In2 S7 Sn3 (space group P2₁/m), V_Sn⁰ defect (site 2 of 3), 48-atom cell / HSE06 hybrid DFT / theoretical width of the largest electronic gap close to EF: 0.665 eV / theoretical HOMO-LUMO gap: 0.665 eV
MnCo2 (space group Cmcm), (010) surface, 6.3 Å film / DFT (PBEsol) / mean NN distance: 2.384 Å / vertical distance between the film's topmost and bottommost nuclei: 4.840 Å / minimum atomic pair distance r_min: 2.382 Å
(112̄0)-oriented La1 Mg1 Ni2 P2 surface (space group P3̄m1), 5.9 Å film / DFT (PBEsol) / theoretical E_gap: 0.00 eV
Fe3 Mn2 (space group C2/m) / PET-OMat-S (machine-learned potential) / V/N: 11.2 Å³/atom